* NbSi (Cmmm): r²SCAN E_f -0.33 eV per atom
* ordered InP0.5As0.5 (P-4m2, no. 115): r²SCAN volume per atom 27.1 Å3/atom